face-centered cubic Au, biaxially strained by +1.5% in the (111) plane by LDA (remark: doubtful) => energy difference ΔE with respect to the unstrained lattice 3.407 meV/atom
Mg2 O5 Zn3 (#44), biaxially strained by -3% in the (001) plane by r²SCAN => energy difference ΔE with respect to the unstrained lattice 7.827 meV/atom, average in-plane stress (σxx + σyy)/2 (tensile > 0) -3.637 GPa
Fe1 N1 Sc3 (#221) by MS2 => average volume per atom 16.8 Å^3/atom
Cu1 Ru2 Ti3 (#164), constrained to the Ti3Co2Cu lattice by r²SCAN => theoretical VBM–CBM gap 0.00 eV
Ca3 Po4 Sr1 (#221), biaxially strained by +1% in the (110) plane by PET-MAD-S 1.6 (machine-learned potential) => average volume per atom 36.3 Å^3/atom
S2 Sn1, 2D sheet, +1% in-plane biaxial strain by HSE06@PBE => VBM depth below vacuum 7.44 eV
Pd4In3 (I4/mmm) by MACE-MPA-0 (machine-learned potential) (remark: without LO-TO splitting) => highest phonon wavenumber at q = 0 (without LO–TO splitting) 162 cm-1
Ga1 Pd6 W1 (#123) by r²SCAN => average DOS within approximately ±0.2 eV of the Fermi level 0.651 states/eV per atom